First-principles data

With DFT-HSE06, we obtain for CrW₄NbTiTa (R3̄m) (R3̄m-ordered, unlike-pair fraction 0%) a computed band-gap energy of 0.00 eV. With DFT-HSE06, we obtain for ordered Al₀.₆₂₅Ga₀.₃₇₅N (C222) a computed band-gap energy of 3.77 eV. With DFT-HSE06, we obtain for Ni₄BaO₈ (R3̄m) (remark: doubtful) a computed band-gap energy of 1.35 eV. With SCAN+rVV10, we obtain for Nb₃Sr₂O₈ (C2/m) (remark: doubtful: a missing or small moment may come from starting with too little spin, or none) a computed band-gap energy of 0.00 eV.